Simulation summary

compound  symmetry  expt.  method  result
La3Sb5O12  I-43m  -  r²SCAN  high-frequency dielectric constant 4.47; lowest zone-center optical phonon frequency 51 cm⁻¹; max. Gamma-point phonon frequency (incl. LO/TO splitting) 682 cm⁻¹; mean polar phonon frequency 116 cm⁻¹
LiV2TcO9  P4/n  -  r²SCAN  high-frequency dielectric constant 4.01; lowest optical phonon frequency 51 cm⁻¹; max. Gamma-point phonon frequency (incl. LO/TO splitting) 1078 cm⁻¹; greatest of the three principal refractive indices 2.11; largest principal Born effective charge of V 8.00 e
Li2MgGeO4  Pmn21  -  r²SCAN  high-frequency dielectric constant 2.81; lowest zone-center optical phonon frequency 125 cm⁻¹; max. Gamma-point phonon frequency (incl. LO/TO splitting) 822 cm⁻¹; lowest polar phonon frequency 268 cm⁻¹; birefringence in the static limit 0.21
NaYHgS3  P21/m  -  r²SCAN  high-frequency dielectric constant 5.46
Ba3ZnO4  R3m  -  r²SCAN  high-frequency dielectric constant 3.76; lowest zone-center optical phonon frequency 60 cm⁻¹; max. Gamma-point phonon frequency (incl. LO/TO splitting) 542 cm⁻¹; mean polar phonon frequency 153 cm⁻¹
arsenopyrite-type RuSbTe  P21/c  -  r²SCAN  high-frequency dielectric constant 20.16; lowest optical phonon frequency 83 cm⁻¹; max. Gamma-point phonon frequency (incl. LO/TO splitting) 274 cm⁻¹; greatest of the three principal refractive indices 4.59; average Ru BEC -6.35 e
caesium tetrafluoroberyllate (Cs2BeF4)  Pnma  -  r²SCAN  high-frequency dielectric constant 2.18; lowest zone-center optical phonon frequency 42 cm⁻¹; max. Gamma-point phonon frequency (incl. LO/TO splitting) 864 cm⁻¹
Cs3Na3Lu2F12  Ia-3d  -  r²SCAN  high-frequency dielectric constant 2.00; lowest zone-center optical phonon frequency 30 cm⁻¹; max. Gamma-point phonon frequency (incl. LO/TO splitting) 474 cm⁻¹
BaAl2Te4  I422  -  r²SCAN  high-frequency dielectric constant 6.24
RbLiCl2  P4/nmm  -  r²SCAN  high-frequency dielectric constant 2.48
LiSbS2  C2/c  -  r²SCAN  high-frequency dielectric constant 9.33; lowest zone-center optical phonon frequency 56 cm⁻¹; max. Gamma-point phonon frequency (incl. LO/TO splitting) 336 cm⁻¹; mean polar phonon frequency 64 cm⁻¹
monoclinic digallium trisulfide  -  Ga2S3 (γ, F-43m): electronic permittivity = 5.8 (298 K, infrared reflectivity)  r²SCAN  high-frequency dielectric constant 5.58
As2O  Pmn21  -  r²SCAN  high-frequency dielectric constant 11.65
lutetium orthoborate (LuBO3)  C2/m  -  r²SCAN  high-frequency dielectric constant 3.03; lowest zone-center optical phonon frequency 85 cm⁻¹; max. Gamma-point phonon frequency (incl. LO/TO splitting) 1409 cm⁻¹
anhydrous sodium sulfate (Na2SO4)  C2  -  HSE  high-frequency dielectric constant 2.04; lowest zone-center optical phonon frequency 97 cm⁻¹; max. Gamma-point phonon frequency (incl. LO/TO splitting) 1239 cm⁻¹; inverse effective dielectric constant (1/ε_∞ − 1/ε_0) 0.336
AgSb2Se3Cl  C2/m  -  r²SCAN  high-frequency dielectric constant 11.08
NaPd2S3  P63mc  -  r²SCAN  high-frequency dielectric constant 10.52
CsBi2ClF6  Amm2  -  r²SCAN  high-frequency dielectric constant 3.14
KPb2SbTe4  R-3m  -  r²SCAN  high-frequency dielectric constant 15.85
LuIn4P5S20  C2  -  r²SCAN  high-frequency dielectric constant 5.33
Cs4BaI6  I4/mmm  -  r²SCAN  high-frequency dielectric constant 3.35
selenious anhydride (SeO2)  Pmc21  -  r²SCAN  high-frequency dielectric constant 3.28; lowest zone-center optical phonon frequency 31 cm⁻¹; max. Gamma-point phonon frequency (incl. LO/TO splitting) 969 cm⁻¹; mean polar phonon frequency 194 cm⁻¹
silver vanadium trioxide (AgVO3)  R3c  -  r²SCAN  high-frequency dielectric constant 7.20
Ra3Ga2N4  Pnna  -  r²SCAN  high-frequency dielectric constant 6.61; lowest zone-center optical phonon frequency 22 cm⁻¹; max. Gamma-point phonon frequency (incl. LO/TO splitting) 598 cm⁻¹; mean polar phonon frequency 47 cm⁻¹